First-principles data

compound & symmetry & case & method & calculated energy band gap [eV] \\
\hline
hexagonal RbKNaAs & P6$_3$mc & on the lattice of RbKNaSb & DFT (LDA) & 0.00 \\